* thermal Rh ALD on Rh(111) (Rh(Me-amd)(CO)2 + H2O2), doses: 10 Pa for 2 s then 100 Pa for 10 s, with 5 s purges, Me-amd: N,N'-dimethylacetamidinate: a mean-field microkinetic model on rev-vdW-DF2 (worse than guessing on published processes) (remark: this model missed its lab check; depends on steps whose barriers are unknown; the model has no sink for the precursor's carbon, so any that stays limits growth; no growth of Rh, with solid C favoured; that may be false, as this functional puts deposition too far uphill) net Rh growth per cycle (100 °C) 0.00 atoms/nm²